Within PBEsol on r²SCAN geometries, a Rh interstitial defect (Rh_i) in tungsten mononitride [No. 221] (remark: not checked against measurements) is found to have a solution energy (against bulk Rh) of 2.38 eV.
Os on N's site in ZrN [Fm-3m] (rich limits set by the pure elements or spontaneous vacancies, ignoring other compounds) was studied in PBEsol on r²SCAN geometries (remark: not checked against measurements), where its solution energy (Zr-rich, Os from bulk Os) equals 4.99 eV and its solution energy (N-rich, Os from bulk Os) equals 7.97 eV.
A K-for-Ta substitution (KTa) in tantalum hemicarbide [No. 164] was studied in optB86b-vdW on r²SCAN geometries (remark: not checked against measurements), where its solution energy (against bulk K and bulk Ta) equals 7.37 eV.
Within PBEsol on r²SCAN geometries, an Pt atom dissolved interstitially in amorphous W64B20N16 (largest interstitial voids as initial sites, relaxed, arithmetic mean over sites) (remark: not checked against measurements; a learned potential made the glass) is found to have a solution energy (against bulk Pt) of 0.25 eV.
Within r²SCAN on r²SCAN+rVV10 geometries, one H2O molecule in amorphous Nb2O5 (at one cell's lowest site, centred 2.54 Å from the nearest atom of the undisturbed glass, closest contact H to O 1.55 Å) (remark: not checked against measurements; a learned potential made the glass; for the intact gas, which may also react with the glass) is found to have a solution energy (from the free gas, negative if bound) of -1.30 eV.
A Ca-for-Ta substitution (CaTa) in Ta4N3 [No. 139] (defect rock-salt structure with ordered vacancies, lowest of the crystallographically distinct sites) was studied in RPBE on r²SCAN geometries (remark: not checked against measurements), where its solution energy (against bulk Ca and bulk Ta) equals 0.03 eV.
A substitutional Fe dopant (FeAu) in gold [No. 225] was studied in PBEsol on r²SCAN geometries (remark: not checked against measurements), where its solution energy (against bulk Fe) equals 0.57 eV.
an extra Pd atom in amorphous HfO2 (charge 0, mean over cells' lowest sites) was studied in r2SCAN (remark: not checked against measurements; a learned potential made the glass; the glass settled further in some cells), where its solution energy (against bulk Pd) equals 1.49 eV and its solution energy (against a free Pd atom) equals -2.60 eV.
Within r²SCAN+rVV10 on r²SCAN geometries, an Mo atom dissolved interstitially in amorphous ZrO2 (q = +4 e, Fermi level in mid-gap, arithmetic mean over the global-minimum sites of the cells) (remark: not checked against measurements; a learned potential made the glass) is found to have a solution energy (against bulk Mo) of -0.82 eV and a solution energy (against a free Mo atom) of -6.81 eV.
Within PBEsol on r²SCAN geometries, Rh on Ni's site in NiSi [Pnma] (rich limits set by the pure elements or spontaneous vacancies, ignoring other compounds) (remark: not checked against measurements) is found to have a solution energy (Ni-rich, Rh from bulk Rh) of -0.50 eV and a solution energy (Si-rich, Rh from bulk Rh) of -1.68 eV.
An Os-for-Ta substitution (OsTa) in tantalum nitride [No. 189] (lowest-energy inequivalent site, rich limits bounded by the elemental phases or spontaneous vacancy formation, competing compounds not considered) was studied in r2SCAN (remark: not checked against measurements; may not be converged with the cell's size), where its solution energy (Ta-rich, Os from bulk Os) equals 4.14 eV and its solution energy (N-rich, Os from bulk Os) equals 1.44 eV.
Within r²SCAN+rVV10 on r²SCAN geometries, an extra Zr atom in amorphous Si3N4 (charge +3, Fermi level at mid-gap, mean over cells' lowest sites) (remark: not checked against measurements; a learned potential made the glass; the guest binds to a flaw of the glass in some cells) is found to have a solution energy (against bulk Zr) of 1.43 eV and a solution energy (against a free Zr atom) of -4.53 eV.